Simulation summary

r2SCAN meta-GGA gives an O atom (bonded to 3 In; 3.23 Å from the defect) at an O vacancy holding one H (charge +1; as H on metal; the missing O was bonded to 1 In, 1 Ga and 1 Zn; nearest metals Ga at 2.0 Å, Zn at 2.0 Å, In at 2.5 Å, Zn at 3.2 Å and In at 3.4 Å) in amorphous InGaZnO4 (remark: such values missed their lab check; a learned potential made the glass) a quadrupole coupling C_Q of ¹⁷O of 5.08 MHz and a field-gradient asymmetry η of 0.44.